Task: estimate the SCAN result for the (11-20) surface of ScAlN2 (P3m1) (8.3 Å film) (remark: doubtful: it includes the strain energy of another functional's geometry).
Answer: specific surface energy 1.6 J m-2

Q: What does MACE-MPA-0 (machine-learned potential) give for the (001) surface of Pd2Ni (I4/mmm) (21.8 Å film)?
A: The specific surface energy is 1.5 J m-2.